1. In₂Cu₂PtIrTi₂ (P4̄m2): DFT-r2SCAN Ti–Cu nearest-neighbor distance 2.70 angstrom, Ti–Ir nearest-neighbor distance 2.70 angstrom, Cu–In nearest-neighbor distance 2.72 angstrom, Pt–In nearest-neighbor distance 2.72 angstrom
2. BaMo2F8 (Immm): r2SCAN+U Mo–F nearest-neighbor distance 2.02 angstrom, Ba–F nearest-neighbor distance 2.82 angstrom
3. Zn₄Pd₄La₃ (C2/m): DFT-r2SCAN Pd–Zn nearest-neighbor distance 2.51 angstrom, La–Pd nearest-neighbor distance 3.12 angstrom
4. Ga₃Pt₂Sr₃ (Cmcm): DFT-r2SCAN Pt–Ga nearest-neighbor distance 2.55 angstrom, Sr–Ga nearest-neighbor distance 3.16 angstrom, Sr–Pt nearest-neighbor distance 3.27 angstrom
5. CuPd₂Y₂ (C2/m): DFT-r2SCAN Pd–Cu nearest-neighbor distance 2.52 angstrom, Y–Pd nearest-neighbor distance 2.86 angstrom, Y–Cu nearest-neighbor distance 2.90 angstrom
6. Ti4AgBi (Cmmm): DFT-r2SCAN Ti–Ti nearest-neighbor distance 2.77 angstrom, Ti–Ag nearest-neighbor distance 2.90 angstrom, Ti–Bi nearest-neighbor distance 2.90 angstrom
7. Pd₂CoY₆ (P2₁/c): DFT-r2SCAN Y–Co nearest-neighbor distance 2.61 angstrom, Y–Pd nearest-neighbor distance 2.85 angstrom
8. Ca2Ag3InGe4 (P-4m2): DFT-r2SCAN Ag–Ge nearest-neighbor distance 2.51 angstrom, In–Ge nearest-neighbor distance 2.74 angstrom, Ca–Ag nearest-neighbor distance 3.26 angstrom
9. ZnAg₄ (Immm): DFT-r2SCAN Ag–Ag nearest-neighbor distance 2.79 angstrom, Ag–Zn nearest-neighbor distance 2.82 angstrom
10. TiHf₂C₂ (C2/m): DFT-r2SCAN Ti–C nearest-neighbor distance 2.09 angstrom, Hf–C nearest-neighbor distance 2.21 angstrom
11. CsZn2MnI8 (R-3): r2SCAN+U+rVV10 Zn–I nearest-neighbor distance 2.58 angstrom, Mn–I nearest-neighbor distance 2.89 angstrom, Cs–I nearest-neighbor distance 4.10 angstrom
12. YScSe3 (R3): r2SCAN+rVV10 Sc–Se nearest-neighbor distance 2.68 angstrom, Y–Se nearest-neighbor distance 2.80 angstrom